DFT results

ZrSnS$_2$Se$_2$ (space group P3m1), substitutional indium on the tin site, 1-in-4 replacement | PBE+D3(BJ) (remark: doubtful) | net spin moment of the cell 0.001 μB | largest spin moment on one atom 0.001 μB
WC-type molybdenum mononitride(11$\bar{2}$0) surface (space group P$\bar{6}$m2), 5.7 Å slab | PBE | work function 4.3 eV [expt.: MoN (phase not stated): work function = 5.33 eV (capacitor top electrode material)]
MgCd$_3$Zn$_2$O$_6$ (space group Cm) | MACE-MPA-0 (machine-learned potential) | volume 12 Å³ per atom
Sc$_2$AlN$_3$ (space group I4/mmm) | PET-OMat-S (machine-learned potential) | volume 11 Å³ per atom
α-stannous oxide (space group P4/nmm), sheet, 4 ML | r²SCAN | computed smallest direct gap 2.034 eV [expt.: bulk SnO (P4/nmm): smallest direct gap = 2.27 eV]
Ge$_3$Si$_{11}$ (space group R3m), neutral vacant germanium site (next to 3 Ge and 1 Si), germanium-rich, 42 atoms/cell | r²SCAN (remark: doubtful: it includes the strain energy of another functional's geometry) | defect formation energy 2.7 eV
TaW, (100) film, ca. 8 Å thick, outermost tantalum exchanged for niobium | r²SCAN | work function 3.9 eV
rutile-type iridium dioxide(0 0 1) surface, 7.9 Å slab | PBEsol | surface energy 2.8 J/m²
ZrSiC$_2$(11$\bar{2}$0) surface (space group R3m), 6.6 Å slab | optB88-vdW | ionization potential 3.6 eV
Si$_4$GeC$_3$ (space group P$\bar{4}$3m), substitutional boron on the germanium site, 1-in-4 replacement | PBEsol (remark: doubtful: it includes the strain energy of another functional's geometry) | substitution energy -2.0 eV
AgAu$_2$(0 1 0) surface (space group Immm), 8.2 Å slab | PBEsol | work function 4.9 eV
RuCuAl$_4$(1 0 0) surface (space group I422), 8.9 Å slab | PBEsol | density of states within about 0.2 eV of the Fermi level 0.571 states/eV per atom
HfTa$_2$C$_3$(0 1 0) surface (space group Immm), 9.0 Å slab | optB88-vdW | density of states within about 0.2 eV of the Fermi level 0.188 states/eV per atom
TiSi2-type titanium digermanide(0 0 1) surface, 4.4 Å slab | PBEsol | surface energy 1.6 J/m²
LaLuAl$_2$O$_6$ (space group I$\bar{4}$2m) | SevenNet-l3i5 (machine-learned potential) (remark: doubtful: the cell and its end members may not have kept one structure) | energy of mixing from LaAlO3 and LuAlO3 in the I4/mcm structure 12.41 meV/atom
demicheleite-(Br) (bismuth sulfide bromide), substitutional iodine on the sulfur site, 1-in-8 replacement | PBE+D3(BJ) | substitution energy 1.0 eV